DFT results

[LDA] cobalt iodide (CoI₂) (P-3m1, trigonal), isolated sheet, 4-layer: DOS within ~0.2 eV of EF = 0.900 states/eV per atom, spin polarisation of the electronic states near the Fermi level = 88.54 %, largest local magnetic moment (spin contribution) = 0.848 μ_B
[r2SCAN+rVV10] rhombohedral Ni₃S₂ (0001) surface, 11.7-Å-thick slab: DOS within ~0.2 eV of EF = 0.716 states/eV per atom
[LDA] TiHfS₂Se₂ (Pm, monoclinic) (remark: doubtful): DOS within ~0.2 eV of EF = 0.156 states/eV per atom
[r²SCAN] ordered W₀.₅Mo₀.₅Si₂, slab model of the (100) surface, approximately 8 Å in thickness, {001}-oriented with respect to the parent tetragonal axes: DOS within ~0.2 eV of EF = 0.412 states/eV per atom
[r2SCAN+rVV10] intermetallic TiWNi₂ (110) surface (P4/mmm, tetragonal), 3.7-Å-thick slab: DOS within ~0.2 eV of EF = 1.085 states/eV per atom, largest local magnetic moment (spin contribution) = 0.000 μ_B
[PBEsol] HfZrCN (R3m), (11-20) surface, 4.9 Å film: DOS within ~0.2 eV of EF = 0.381 states/eV per atom
[PBE+D3(BJ)] intermetallic SrGa₄ (I4/mmm, tetragonal): DOS within ~0.2 eV of EF = 0.211 states/eV per atom
[PBE] D019 MoCo3 (P63/mmc), (0001) surface, 4.1 Å film: DOS within ~0.2 eV of EF = 1.303 states/eV per atom, spin polarisation of the electronic states near the Fermi level = -48.54 %, largest local magnetic moment (spin contribution) = 0.914 μ_B
[r2SCAN+D3(BJ)] vulcanite CuTe (Pmmn, orthorhombic), isolated sheet, 4-layer: DOS within ~0.2 eV of EF = 0.365 states/eV per atom
[PBE] ordered Ta₀.₅Nb₀.₅N (100) surface (Imm2, orthorhombic), 8.9-Å-thick slab: DOS within ~0.2 eV of EF = 0.540 states/eV per atom
[PBE+rVV10L] tungsten phosphide (WP₂) (C2/m, monoclinic), (100) surface plane, 14.8-Å-thick slab: DOS within ~0.2 eV of EF = 0.420 states/eV per atom
[PBEsol] rhombohedral Bi (0001) surface (R-3m, rhombohedral), 7.8-Å-thick slab: DOS within ~0.2 eV of EF = 0.153 states/eV per atom
[PBE] tungsten chromium phosphide (WCr₂P₃) (P-6m2, hexagonal), (11-20) surface plane, 9.3-Å-thick slab (remark: doubtful): DOS within ~0.2 eV of EF = 1.080 states/eV per atom
[PBE+D3(BJ)] AuCuSb2 (P-3m1), (10-10) surface, 14.9 Å film: DOS within ~0.2 eV of EF = 0.346 states/eV per atom
[LDA] NbSTe (R3m, rhombohedral), isolated sheet, 1-layer slab: DOS within ~0.2 eV of EF = 1.135 states/eV per atom
[r²SCAN] niobium vanadium silicide (Nb₂VSi₆) (C222, orthorhombic): DOS within ~0.2 eV of EF = 0.413 states/eV per atom